Computed values

Q: What does PBE give for V$_\text{O}^{×}$ (5-fold site) in ZnHgBa$_{2}$O$_{4}$ [P4/mmm] (+2% biaxial strain in the (001) plane of the ordered structure, 32-atom supercell, referenced to the pure elements)?
A: The ΔE$_{f}$ is 1.65 eV.

Task: estimate the r²SCAN result for the (10-10) surface of H4NF [P63mc] (11.3 Å film).
Answer: surface formation energy 0.20 J/m²

Q: What does PET-OMat-S (machine-learned potential) give for SnGeSi$_{8}$C$_{10}$ [C222]?
A: The bulk elastic modulus is 191 GPa.

Q: What does PBE give for the (010) surface of MnFeCo2 [Immm] (6.1 Å film)?
A: The electron work function is 4.78 eV.

Q: What does PBEsol give for the (101) face of C16 FeZr$_{2}$ (4.2 Å thin film)?
A: The electron work function is 3.66 eV.

Q: What does PBE give for In$_{2}$GaBAl$_{4}$N$_{8}$ [Cm]?
A: The hole eff. mass (directional harmonic avg.) is 0.744 mₑ.

Q: What does r2SCAN+rVV10 give for a sheet of ScSb3Te6?
A: The ionization energy is 5.36 eV.

Task: estimate the PBE+D3(BJ) result for an atomically thin sheet of 3R-molybdenum diselenide [R3m] (thickness of 3 layers) (remark: doubtful).
Answer: ionization energy 4.99 eV